| crystal | system | method | remark | result |
|---|---|---|---|---|
| polar orthorhombic (Pca21) Hf0.5Zr0.5O2 with Ti on 12.5% of the cation sites | (111) film at -2% biaxial strain, one quasi-random Hf14Zr14Ti4O64 cell, uniform polarization reversal with the polar and spacer layers swapping roles | r2SCAN | not checked against measurements | energy barrier for polarization reversal 36.2 meV per formula unit; E_reversed − E_initial (dopants fixed in place) -0.8 meV per formula unit; spontaneous polarization Ps (half the switched charge along c) 56.5 μC/cm2 |
| polar Pca2₁ phase of Hf0.5Zr0.5O2 with 9.38 cat.% Y and 9.38 cat.% V | 0 GPa, one Hf13Zr13Y3V3O64 quasirandom supercell, lowest of the unconstrained ferroelectric switching paths found, 32 formula units | r2SCAN | not checked against measurements; the polar phase is strongly distorted; the path passes a structure below both polar states | energy barrier for polarization reversal 15.3 meV per formula unit |
| Pca2₁ HfO2 with 6.25% Ho on cation sites, compensated by vacancies on 1.56% of O sites | no applied stress, Hf30Ho2O63 quasirandom supercell (one configuration), homogeneous reversal via polar-spacer layer interchange | r2SCAN | not checked against measurements; another path to the same state is lower | energy barrier for polarization reversal 69.6 meV per formula unit |
| Pca2₁ Hf0.5Zr0.5O2 with 3.12% Ba on cation sites, compensated by vacancies on 1.56% of O sites | (001) thin film, -2% epitaxial strain, one Zr16Hf15BaO63 SQS supercell, lowest unconstrained path found for ferroelectric switching of 32 f.u. | HSE06 on r2SCAN+rVV10 geometries | not checked against measurements | energy barrier for polarization reversal 31.6 meV per formula unit |
| wurtzite AlN with 4.17% Si on the cation sublattice and 4.17% C on the anion sublattice | zero stress, single Al46Si2C2N46 SQS, homogeneous polarization switching via the nonpolar h-BN-like phase | LDA | not checked against measurements | energy barrier for polarization reversal 212.2 meV per formula unit; E_reversed − E_initial (dopants fixed in place) 0.9 meV per formula unit; spontaneous polarization Ps (half the switched charge along c) 137.7 μC/cm2 |
| wurtzite AlN with B on 4.17% of the cation sites and Gd on 4.17% of the cation sites | stress-free, one quasi-random Al44B2Gd2N48 cell, lowest unconstrained path found for polarization reversal in 48 formula units | r2SCAN | not checked against measurements | energy barrier for polarization reversal 72.0 meV per formula unit |
| o-Hf0.5Zr0.5O2 (Pca2₁, polar) | (011) thin film, -1% epitaxial strain, one Hf16Zr16O64 SQS supercell, lowest unconstrained path found for ferroelectric switching of 32 f.u. | LDA | not checked against measurements | energy barrier for polarization reversal 34.9 meV per formula unit |
| (In, Lu)-codoped w-AlN with In on 4.17% and Lu on 4.17% of cation sites | zero stress, single Al44In2Lu2N48 SQS, homogeneous polarization switching via the nonpolar h-BN-like phase | LDA | not checked against measurements | energy barrier for polarization reversal 200.4 meV per formula unit; E_reversed − E_initial (dopants fixed in place) 2.0 meV per formula unit; spontaneous polarization Ps (half the switched charge along c) 131.7 μC/cm2 |
| polar orthorhombic (Pca21) Hf0.25Zr0.75O2 with Ca on 3.12% of the cation sites and compensating vacancies on 1.56% of the O sites | stress-free, one quasi-random Zr24Hf7CaO63 cell, uniform polarization reversal through the tetragonal structure | HSE06 on r2SCAN+rVV10 geometries | not checked against measurements | energy barrier for polarization reversal 36.6 meV per formula unit |
| Pca2₁ ZrO2 with 12.5% Sc on cation sites, compensated by vacancies on 3.12% of O sites | ε = 0% (biaxial), (111) film, Zr28Sc4O62 SQS supercell, uniform P reversal along the tetragonal-mediated path | PBEsol | not checked against measurements; the polar phase is strongly distorted | energy barrier for polarization reversal 10.5 meV per formula unit; E_reversed − E_initial (dopants fixed in place) 5.7 meV per formula unit; spontaneous polarization Ps (half the switched charge along c) 40.9 μC/cm2 |
| (Zn, Ge)-codoped w-GaN with Zn on 4.17% and Ge on 4.17% of cation sites | zero stress, single Ga44Zn2Ge2N48 SQS, homogeneous polarization switching via the nonpolar h-BN-like phase | r2SCAN | not checked against measurements | energy barrier for polarization reversal 486.0 meV per formula unit; E_reversed − E_initial (dopants fixed in place) 0.5 meV per formula unit; spontaneous polarization Ps (half the switched charge along c) 133.6 μC/cm2 |
| (Na, Al)-codoped w-ZnO with Na on 4.17% and Al on 4.17% of cation sites | zero stress, single Zn44Na2Al2O48 SQS, homogeneous polarization switching via the nonpolar h-BN-like phase | HSE06 on r2SCAN+rVV10 geometries | not checked against measurements | energy barrier for polarization reversal 120.4 meV per formula unit |
| ZrO2 in the polar orthorhombic phase (space group Pca2_1, No. 29) with uncompensated V_O on 3.12% of O sites | (111) film strained 0% biaxially, Zr32O62 model cell, uniform switching in which each polar layer turns spacer and each spacer turns polar | r2SCAN | not checked against measurements | energy barrier for polarization reversal 42.4 meV per formula unit; E_reversed − E_initial (dopants fixed in place) 14.1 meV per formula unit; spontaneous polarization Ps (half the switched charge along c) 52.9 μC/cm2 |
| HfO2:Se in the polar Pca21 orthorhombic phase, 1.56% anion-site substitution | zero stress, Hf32O63Se supercell, homogeneous polarization switching via the tetragonal phase | LDA | not checked against measurements; the tetragonal structure is no minimum here, so the path may pass by others | energy barrier for polarization reversal 99.7 meV per formula unit; E_reversed − E_initial (dopants fixed in place) 0.0 meV per formula unit; spontaneous polarization Ps (half the switched charge along c) 58.8 μC/cm2 |
| wurtzite AlN with Mg and Hf substituting for 12.5% and 12.5% of all cations, respectively, and occupying entire [0001] cation columns | stress: 0, cell: Al36Mg6Hf6N48, polarization switching: homogeneous, path: via layered hexagonal | r2SCAN+rVV10 | not checked against measurements | energy barrier for polarization reversal 144.1 meV per formula unit; E_reversed − E_initial (dopants fixed in place) 4.4 meV per formula unit; spontaneous polarization Ps (half the switched charge along c) 115.5 μC/cm2 |
| polar orthorhombic (Pca21) Hf0.5Zr0.5O2 with Sn on 6.25% of the cation sites | (111) film at 0% biaxial strain, one quasi-random Hf15Zr15Sn2O64 cell, uniform polarization reversal with the polar and spacer layers swapping roles | HSE06 on r2SCAN+rVV10 geometries | not checked against measurements; may be too low, as this method's own top may lie elsewhere; another path to the same state is lower | energy barrier for polarization reversal 38.1 meV per formula unit |
| polar orthorhombic (Pca21) ZrO2 with Sr on 6.25% of the cation sites and Ta on 12.5% of the cation sites | stress-free, one quasi-random Zr26Ta4Sr2O64 cell, uniform polarization reversal with oxygen crossing the cation planes, through Pbcm | r2SCAN+rVV10 | not checked against measurements | energy barrier for polarization reversal 133.3 meV per formula unit; E_reversed − E_initial (dopants fixed in place) 2.1 meV per formula unit; spontaneous polarization Ps (half the switched charge along c) 73.2 μC/cm2 |
| (Mg, Ta)-codoped w-AlN with Mg on 25% and Ta on 12.5% of cation sites | -3% biaxially strained (0001) film, disorder represented by a single Al30Mg12Ta6N48 SQS, concerted polarization flip through the flat-layered hexagonal structure | HSE06 on r2SCAN+rVV10 geometries | not checked against measurements | energy barrier for polarization reversal 455.4 meV per formula unit |
| wurtzite AlN with Sr on 8.33% of the cation sites and Sn on 8.33% of the cation sites | stress-free, one quasi-random Al40Sr4Sn4N48 cell, lowest unconstrained path found for polarization reversal in 48 formula units | r2SCAN | not checked against measurements | energy barrier for polarization reversal 66.5 meV per formula unit |
| Pca2₁ HfO2 with 6.25% La on cation sites, compensated by vacancies on 1.56% of O sites | ε = +2% (biaxial), (001) film, Hf30La2O63 SQS supercell, uniform P reversal along the tetragonal-mediated path | LDA | not checked against measurements; the tetragonal structure is no minimum here, so the path may pass by others | energy barrier for polarization reversal 67.9 meV per formula unit; E_reversed − E_initial (dopants fixed in place) 37.8 meV per formula unit; spontaneous polarization Ps (half the switched charge along c) 44.6 μC/cm2 |
| Pca2₁ HfO2 with 12.5% Gd on cation sites, compensated by vacancies on 3.12% of O sites | ε = +2% (biaxial), (111) film, Hf28Gd4O62 SQS supercell, uniform P reversal, oxygen moving across the cation planes via a Pbcm structure | PBEsol | not checked against measurements | energy barrier for polarization reversal 185.6 meV per formula unit; E_reversed − E_initial (dopants fixed in place) 21.4 meV per formula unit; spontaneous polarization Ps (half the switched charge along c) 72.3 μC/cm2 |
| polar o-HfO2 with 12.5% of the cations replaced by Ce | Hf28Ce4O64 SQS (one configuration), (001) film strained biaxially by +2%, collective polarization reversal with role reversal of polar and spacer layers | r2SCAN | not checked against measurements | energy barrier for polarization reversal 11.4 meV per formula unit; E_reversed − E_initial (dopants fixed in place) 5.0 meV per formula unit; spontaneous polarization Ps (half the switched charge along c) 38.6 μC/cm2 |
| (Zn, Hf)-codoped w-AlN with Zn on 8.33% and Hf on 8.33% of cation sites | -2% biaxially strained (0001) film, disorder represented by a single Al40Zn4Hf4N48 SQS, concerted polarization flip through the flat-layered hexagonal structure | HSE06 on r2SCAN+rVV10 geometries | not checked against measurements | energy barrier for polarization reversal 505.9 meV per formula unit |
| Pca2₁ ZrO2 with 6.25% La on cation sites, compensated by vacancies on 1.56% of O sites | ε = +2% (biaxial), (001) film, Zr30La2O63 SQS supercell, uniform P reversal, oxygen moving across the cation planes via a Pbcm structure | LDA | not checked against measurements | energy barrier for polarization reversal 125.0 meV per formula unit; E_reversed − E_initial (dopants fixed in place) 5.1 meV per formula unit; spontaneous polarization Ps (half the switched charge along c) 67.0 μC/cm2 |
| polar orthorhombic (Pca21) Hf0.5Zr0.5O2 with La on 6.25% of the cation sites and H on 3.12% of the anion sites | stress-free, one quasi-random Hf15Zr15La2O62H2 cell, uniform polarization reversal with oxygen crossing the cation planes, through Pbcm | PBEsol | not checked against measurements | energy barrier for polarization reversal 141.7 meV per formula unit; E_reversed − E_initial (dopants fixed in place) 0.9 meV per formula unit; spontaneous polarization Ps (half the switched charge along c) 65.8 μC/cm2 |
| polar Pca2₁ phase of HfO2 with 3.12 cat.% Sc and 3.12 cat.% P | no applied stress, Hf30ScPO64 quasirandom supercell (one configuration), homogeneous reversal via polar-spacer layer interchange | HSE06 on r2SCAN+rVV10 geometries | not checked against measurements; may be too low, as this method's own top may lie elsewhere; another path to the same state is lower | energy barrier for polarization reversal 38.8 meV per formula unit |
| (Li, P)-codoped w-GaN with Li on 12.5% and P on 12.5% of cation sites | zero stress, single Ga36Li6P6N48 SQS, homogeneous polarization switching via the nonpolar h-BN-like phase | HSE06 on r2SCAN+rVV10 geometries | not checked against measurements | energy barrier for polarization reversal 368.8 meV per formula unit |
| Pca2₁ HfO2 with 6.25% Lu on cation sites, compensated by vacancies on 1.56% of O sites | ε = -2% (biaxial), (111) film, Hf30Lu2O63 SQS supercell, uniform P reversal, oxygen moving across the cation planes via a Pbcm structure | LDA | not checked against measurements | energy barrier for polarization reversal 143.8 meV per formula unit; E_reversed − E_initial (dopants fixed in place) 8.3 meV per formula unit; spontaneous polarization Ps (half the switched charge along c) 66.0 μC/cm2 |
| wurtzite AlN with Hf on 6.25% of the cation sites and compensating vacancies on 2.08% of the cation sites | (0001) film at -1% biaxial strain, one quasi-random Al44Hf3N48 cell, uniform polarization reversal through the layered hexagonal structure | HSE06 on r2SCAN+rVV10 geometries | not checked against measurements | energy barrier for polarization reversal 421.0 meV per formula unit |
| (Sr, Ti)-codoped w-AlN with Sr on 8.33% and Ti on 8.33% of cation sites | 0 GPa, one Al40Sr4Ti4N48 quasirandom supercell, lowest of the unconstrained ferroelectric switching paths found, 48 formula units | PBEsol | not checked against measurements | energy barrier for polarization reversal 70.7 meV per formula unit |
| o-ZrO2 (Pca2₁, polar) | (011)-oriented layer strained biaxially by -2%, whole-crystal polarization flip where former spacer layers turn polar and former polar layers turn into spacers | PBEsol | not checked against measurements | energy barrier for polarization reversal 34.0 meV per formula unit; spontaneous polarization Ps (half the switched charge along c) 58.4 μC/cm2 |
| polar orthorhombic (Pca21) ZrO2 with Ba on 6.25% of the cation sites and Nb on 12.5% of the cation sites | stress-free, one quasi-random Zr26Nb4Ba2O64 cell, uniform polarization reversal through the tetragonal structure | PBEsol | not checked against measurements | energy barrier for polarization reversal 27.0 meV per formula unit; E_reversed − E_initial (dopants fixed in place) -18.3 meV per formula unit; spontaneous polarization Ps (half the switched charge along c) 53.5 μC/cm2 |